r2SCAN+rVV10 gives a surface Mo atom (bonded to H and 10 Mo, and to C and Pt of the adsorbate; 0.1 Å above the adsorbate-free surface's top heavy atom) beside intact adsorbed Pt(MeCp)Me3 on bare Mo(110) slab (areal coverage of 0.89 per square nanometer) (remark: partly dissociated, with a bond stretched by over 18%) an internuclear distance of the molybdenum-hydrogen bond of 2.03 Å, a lower end of the Mo–Mo bond-length range of 2.68 Å, an upper end of the Mo–Mo bond-length range of 3.34 Å, a bond length between surface Mo and adsorbate C of 2.46 Å and a bond length between surface Mo and adsorbate Pt of 2.69 Å.